We ran PBEsol on the Σ9 (110) twist grain boundary in bcc Mo (remark: not checked against measurements) and found that its ideal work of separation is 5.10 J/m².
When the Σ67 (972)[-111] symmetric tilt grain boundary in bcc W is calculated with RPBE (remark: not checked against measurements), the ideal work of separation is 4.22 J/m².
When the Σ11 (113) [1-10] symmetric tilt boundary of face-centered cubic iridium is calculated with r2SCAN (remark: not checked against measurements), the ideal work of separation is 5.66 J/m².
When the CsCl-type RuAl(110) / 14.3 O atoms per nm² / CsCl-type RuAl(110) junction (listed from the bottom up, close-packed rows parallel) is calculated with RPBE (remark: the same calculation in r2SCAN missed its lab check; an idealized interface; the parted faces rebuild; a lower structure may exist), the W_sep,min is 1.18 J/m².
We ran RPBE on the Σ39 (752)[-111] symmetric tilt grain boundary in fcc Rh (remark: not checked against measurements) and found that its ideal work of separation is 2.96 J/m².
When the C54 TiSi2(001) / 3.4 Cl atoms per nm² / C54 TiSi2(001) junction (listed from the bottom up, close-packed rows parallel, with a the shortest axis and c the longest) is calculated with RPBE (remark: the same calculation in r2SCAN missed its lab check; an idealized interface; the parted faces rebuild), the W_sep,min is 1.49 J/m².
We ran PBEsol on the Σ11 (332)[1-10] symmetric tilt grain boundary in rock-salt TaC (remark: not checked against measurements; a lower structure may exist) and found that its ideal work of separation is 5.66 J/m².
When the Σ5 (310)[001] symmetric tilt grain boundary in rutile SnO2 is calculated with HSE06 (remark: not checked against measurements), the ideal work of separation is 1.65 J/m².
We ran RPBE on the Σ11 (77-1)/(-5-57)[1-10] asymmetric tilt grain boundary in rock-salt TiN (remark: not checked against measurements) and found that its ideal work of separation is 2.88 J/m².
We ran RPBE on the (115)[1-10] symmetric tilt grain boundary in C11b WSi2 (remark: not checked against measurements; the work of separation may be too high; may not be converged) and found that its ideal work of separation is 2.83 J/m².
When the Σ59(553)[1-10] symmetric tilt GB in fcc Au is calculated with PBEsol (remark: not checked against measurements), the ideal work of separation is 1.67 J/m².
We ran RPBE on the (107)[010] STGB in C11b MoSi2 (remark: not checked against measurements) and found that its ideal work of separation is 2.53 J/m².
We ran PBEsol on the Σ83 (735)[11-2] symmetric tilt grain boundary in rock-salt MgO (remark: not checked against measurements) and found that its ideal work of separation is 2.28 J/m².
We ran RPBE on the (122) twin boundary in MnP-type NiSi (remark: not checked against measurements; the work of separation may be too high; may not be converged; the cut leaves faces that lie above the crystal's plain ones) and found that its ideal work of separation is 2.29 J/m².
We ran RPBE on the (21-34) twin boundary in WC-type TaN (remark: not checked against measurements; a lower structure may exist; the cut leaves faces that lie above the crystal's plain ones) and found that its ideal work of separation is 3.04 J/m².
We ran r2SCAN on [1-100]-tilt (1 1 -2 12) symmetric grain boundary in hexagonal close-packed ruthenium (remark: not checked against measurements) and found that its ideal work of separation is 4.33 J/m².
We ran PBEsol on the fcc Cu Σ11[1-10](441)/(-2-25) ATGB (remark: not checked against measurements; a lower structure may exist; the work of separation may be too high; may not be converged; may depend on the cell's size) and found that its ideal work of separation is 3.17 J/m².
When the Σ85 (760)[001] symmetric tilt grain boundary in fcc Al is calculated with RPBE (remark: not checked against measurements; may depend on the cell's size), the ideal work of separation is 1.58 J/m².
We ran PBEsol on the β-Sn (311) twin boundary (remark: not checked against measurements; the work of separation may be too high; the cut leaves faces that lie above the crystal's plain ones; may depend on the cell's size; the boundary is a wide layer) and found that its ideal work of separation is 1.01 J/m².
We ran r2SCAN on the Σ67 (337)[1-10] symmetric tilt grain boundary in rock-salt HfN (remark: not checked against measurements; may depend on the cell's size) and found that its ideal work of separation is 2.80 J/m².
We ran PBEsol on [1-210]-tilt (30-34) symmetric grain boundary in hexagonal close-packed osmium (remark: not checked against measurements) and found that its ideal work of separation is 5.75 J/m².
When the Σ3 (55-1)/(117)[1-10] asymmetric tilt grain boundary in fcc Ag is calculated with r2SCAN (remark: not checked against measurements; a lower structure may exist), the ideal work of separation is 1.81 J/m².
When the Σ31 (651)[-111] symmetric tilt grain boundary in diamond-cubic Si is calculated with HSE06 (remark: not checked against measurements; may depend on the cell's size), the ideal work of separation is 2.80 J/m².
When the Σ9 (111)/(-1-15)[1-10] asymmetric tilt grain boundary in L12 Al3Sc is calculated with RPBE (remark: not checked against measurements), the ideal work of separation is 1.69 J/m².